We ran r2SCAN+SOC on SrAu2Ga2 (#129) (at 2 GPa) and found that its density of states within about 0.2 eV of the Fermi energy is 0.402 states/eV per atom.

We ran SCAN on B2 RuGa (Pm-3m) (-1.5% biaxial strain in the (001) plane) and found that its density of states within about 0.2 eV of the Fermi energy is 0.789 states/eV per atom, its Fermi velocity averaged over the Fermi surface is 5.338 10⁵ m/s, its ΔE vs. the undeformed cell is 6.250 meV per atom and its direction-averaged in-plane stress σ_ip (positive for tension) is -5.496 GPa.

We ran WC on Fe4NiAl5 (P4/mmm) and found that its density of states within about 0.2 eV of the Fermi energy is 0.897 states/eV per atom, its spin polarisation near the Fermi level is -60.44 % and its largest local magnetic moment (spin contribution) is 0.724 μB.

We ran PBEsol on VFe3 (#221) (remark: doubtful) and found that its density of states within about 0.2 eV of the Fermi energy is 0.966 states/eV per atom, its Fermi velocity averaged over the Fermi surface is 3.654 10⁵ m/s, its spin polarisation near the Fermi level is -34.64 %, its G_Hill is 106.9 GPa, its E_VRH is 279.9 GPa and its elastic constant C11 is 316.8 GPa.

We ran PBEsol on ZrWNbC3 (#156) and found that its density of states within about 0.2 eV of the Fermi energy is 0.349 states/eV per atom.

We ran HISS+SOC on PtRhNiAl3 (#99) and found that its density of states within about 0.2 eV of the Fermi energy is 0.221 states/eV per atom.

We ran r2SCAN on YInOTe2 (#129) (on the lattice of YInOSe2) and found that its density of states within about 0.2 eV of the Fermi energy is 0.197 states/eV per atom.

We ran PBEsol on MoCr2C (#63) (+0.75% uniaxial strain along [100]) and found that its density of states within about 0.2 eV of the Fermi energy is 0.720 states/eV per atom, its ΔE vs. the undeformed cell is 0.563 meV per atom and its uniaxial stress (tension positive) is 2.615 GPa.

We ran PBEsol on Mn5Te4 (#87) (spins ferromagnetic) (remark: doubtful: it relaxed to a cell whose proportions differ from the given one's by over 8%) and found that its density of states within about 0.2 eV of the Fermi energy is 0.700 states/eV per atom, its spin polarisation near the Fermi level is 54.16 % and its largest local magnetic moment (spin contribution) is 2.021 μB.

When SbPTe (#129) is calculated with SCAN+rVV10 (remark: doubtful), the density of states within about 0.2 eV of the Fermi energy is 0.540 states/eV per atom.

We ran HSE06 on ordered Ta0.5Nb0.5Pd2 (#65) (-1% biaxial strain in the (001) plane) and found that its density of states within about 0.2 eV of the Fermi energy is 0.345 states/eV per atom, its ΔE vs. the undeformed cell is 4.711 meV per atom and its direction-averaged in-plane stress σ_ip (positive for tension) is -4.800 GPa.

We ran HSE06 on CaGe2P2 (R-3m) (-1.6% biaxial strain in the (0001) plane) and found that its density of states within about 0.2 eV of the Fermi energy is 0.063 states/eV per atom.